First-principles data

| crystal | symmetry | method | crystallographic density Dx [g/cc] | formation energy ΔEcp relative to the most competing phases [meV per atom] | crystal binding energy relative to isolated atoms [eV/atom] | density of states at the Fermi level [per eV per atom] |
|---|---|---|---|---|---|---|
| B3In4Pd20 | P-3m1 | r2SCAN | 10.85 | 6 | 4.49 | 0.35 |